Q: What does PBEsol give for the (010) surface of AgMnO2 in C2/m (8.6 Å film) (remark: not the ground state)?
A: The magnetic moment per atom is 1.00 μ_B/atom.

Q: What does HSEsol give for a (001)-oriented film of GaAg6Au5 (t_film ≈ 12 Å, surface ∥ parent {110}_tet, Li replacing the outermost Ag)?
A: The vacuum work function is 3.90 eV.

Q: What does PBEsol give for IrSc6Se2 in No. 189?
A: The volume is 19.4 A^3/atom.

Q: What does r2SCAN give for a CdPb3S2Se2(11-20) slab in No. 166 (10.4 Å thick layer)?
A: The conduction band minimum below the vacuum level is 4.00 eV.